Computed values

formula  symmetry  theory  remark  result  experiment
monoclinic BiVO₂(SeO₃)₂  P2₁/c, No. 14  RPBE  it relaxed far from the starting structure  cell parameter a 7.527 angstrom; lattice constant b 9.102 angstrom; cell parameter along the c axis 29.457 angstrom; lattice parameter β 88.93 deg  -
La3CuGeSe7  P63  r2SCAN+rVV10  -  cell parameter a 10.718 angstrom; cell parameter along the c axis 6.154 angstrom  a = 10.62 Å (hexagonal)
Fe2B2O5  P-1  MS2  in its own antiferromagnetic order  magnetization M 0.0 μ_B/atom  -
YSAG (Y₃Sc₂Al₃O₁₂)  -  optB86b-vdW  -  cell parameter a 12.346 angstrom  a = 12.324 Å